Simulation summary

r2SCAN + Landauer transport run on the (10-15)[1-210] symmetric tilt grain boundary in hcp Os (remark: this method missed its lab check; may not be converged) finished: AR = 0.933 fΩ m², average electron reflection coefficient = 58.0 %, Landauer conductance per unit cross-sectional area = 0.6219 ×10¹⁵ S/m²
HSE06 on r2SCAN geometries run on underdense amorphous InGaZnO4 of density 5.24 g/cm³, In atom (bonded to 4 O at 2.03 to 2.11 Å), no defects, quench #1 (remark: such values missed their lab check, which had only other elements; a learned potential made the glass) finished: ¹¹⁵In nuclear quadrupole coupling constant (C_Q) = 287 MHz